Computed values

According to DFT-r2SCAN, Cu2TiP2 (space group No. 164) has a bulk elastic modulus of 139 GPa.
According to DFT-PBEsol, LiCo2Si (space group No. 225) (on the lattice of LiRh2Si) has a frequency of the lowest Γ-point optical mode (negative values denote imaginary frequencies) of 177.4 cm^-1.
According to MS1, ordered AlAs0.8Sb0.2 (space group No. 119) (+1% uniaxial strain along [001], other dimensions held) has a strain energy of 0.803 meV/atom and a stress along the uniaxial loading direction (positive for tension) of 1.083 GPa.
According to DFT-r2SCAN, HfTaAg (space group No. 129) (remark: without LO-TO splitting) has a maximum zone-center phonon frequency (no LO-TO splitting) of 174 cm^-1.
At the DFT-PBEsol level, NbO-type tungsten mononitride (+2% biaxial strain in the (001) plane) shows an out-of-plane (c-axis) ρλ product of 11.14 10⁻¹⁶ Ω m², a strain energy of 25.16 meV/atom and a mean biaxial stress (tension positive) of 16.82 GPa.
At the DFT-PBEsol level, KGaTe2 (space group I4/mcm) shows an elastic tensor component C13 of 8.37 GPa, an elastic tensor component C33 of 60.10 GPa, an elastic tensor component C44 of 10.87 GPa, a Poisson's ratio ν_H in the Hill approximation of 0.246, a polycrystalline longitudinal sound velocity of 2.781 km/s and a speed of sound (shear waves, polycrystal) of 1.615 km/s.
At the DFT-PBEsol level, Sc2SeS2 (space group No. 43) shows an ω_max(Γ) of the simulation cell of 341.6 cm^-1, an excess enthalpy over a mechanical mixture of Fddd Sc2S3 and Fddd Sc2Se3 of 6.438 meV/atom and a hole conductivity effective mass (directional harmonic mean) of 0.376 m₀.
At the PET-OMat-S (machine-learned potential) level, CoAlF6 (space group No. 148) shows an elastic tensor component C44 of 52.08 GPa, a Poisson's ratio ν_H in the Hill approximation of 0.086, a polycrystalline longitudinal sound velocity of 4.994 km/s, a speed of sound (shear waves, polycrystal) of 3.361 km/s and a Debye temperature from elastic wave velocities of 478.1 K.